monoclinic K2AcLaTe4 (P2/m) by r²SCAN+D3(BJ) (remark: doubtful) -> conduction-band effective mass 0.54 m0
CsRbPtH2 (R3m) by TM -> conduction-band effective mass 0.71 m0
MgSnSeO6 (P312) by DFT (PBEsol) -> conduction-band effective mass 0.33 m0
orthorhombic La2Br4ICl (Amm2) by HSE06 hybrid DFT (remark: doubtful: it relaxed to a cell whose proportions differ from the given one's by over 8%) -> conduction-band effective mass 1.31 m0
Na2HfWO6 (R-3) by HISS+SOC -> conduction-band effective mass 0.56 m0
Sr3S2Se (P-3m1) by revTPSS -> conduction-band effective mass 0.40 m0
rhombohedral Na7BiO6 (R3) by DFT (PBEsol) -> conduction-band effective mass 0.36 m0
cubic AgMgRhH6 (F-43m) by AM05 -> conduction-band effective mass 0.59 m0
NaBZrO4 (I-4) by EV93 -> conduction-band effective mass 0.85 m0
triclinic MgCdPbSiPAs3 (P1) by TASK (remark: doubtful) -> conduction-band effective mass 0.16 m0
trigonal CsZnInBr6 (P312) by DFT-LDA -> conduction-band effective mass 0.48 m0
hexagonal KNaS (P63/mmc) by r2SCAN meta-GGA -> conduction-band effective mass 0.31 m0
monoclinic CaAg2SiSe2S2 (C2) by HISS -> conduction-band effective mass 0.24 m0
tetragonal LiBeP (P4/nmm), +1.5% uniaxial strain along [001] by DFT-LDA -> conduction-band effective mass 0.29 m0
monoclinic CdSn2I6 (C2/m) by rVV10 -> conduction-band effective mass 0.34 m0
rhombohedral MgGeN2 (R-3m) by WC -> conduction-band effective mass 0.40 m0